Simulation summary

At the r²SCAN level, LiPd2Te (Fm-3m) shows a volume of 16.4 Å³ per atom. According to r²SCAN, Hf2P3Se (P4mm, tetragonal) has a volume of 17.2 Å³ per atom. At the r2SCAN+rVV10 level, GeIBr (F-43m, cubic) shows a magnetic moment of 0.00 μB per atom. At the r2SCAN+rVV10 level, RhTaO4 (P-42_1m, tetragonal) shows a static dielectric constant of 23.3. According to r²SCAN, K3Na3(NO2)Br5 (P-1, triclinic) has a highest vibration at Γ, without the longitudinal shift of 1365 cm⁻¹, a frequency of the strongest infrared line of 1286 cm⁻¹, a share of the strongest infrared line in the strength of all of 47 %, a strength of the strongest infrared line of 1020 km/mol per formula unit and a strength per volume of all the infrared lines of 5.88 km/mol per Å³. According to r2SCAN+rVV10, RbPtTl4Te2 (P4/mmm, tetragonal) has a formation energy of -0.38 eV per atom. According to r2SCAN+rVV10, RbSnBr3 (Pnma) has a magnetic moment of 0.00 μB per atom. At the r²SCAN level, RuP6S2 (C2/m) shows a volume of 18.0 Å³ per atom. At the r²SCAN level, MnFeIr4 (P4/mmm, tetragonal) shows a magnetic moment of 0.00 μB per atom. According to Boltzmann equation in PET-MAD, on a structure that the potential relaxed and DFT didn't, LaLuSe3 (Cmcm, orthorhombic) (temperature: 300) has a share of the lattice thermal conductivity that is tunnelling between modes at 300 K by the Boltzmann equation in a learned potential of 5 %, a share of the heat-carrying phonons' scattering that is by four-phonon collisions at 300 K by the Boltzmann equation in a learned potential of 8 % and a free path beyond which half of the heat is carried at 300 K by the Boltzmann equation in a learned potential of 14.9 nm. At the r2SCAN, for the best-conducting or the mean polarisation level, Sr2ScPd7P3 (I-4m2, tetragonal) (remark: above a zero of ε1 at 0.99 eV that is too damped to count) shows an energy of the lowest plasmon for the best-conducting or the mean polarisation of 13.10 eV. According to r²SCAN, CaIn5Sn2 (P4/mmm, tetragonal) has a formation energy of -0.16 eV per atom.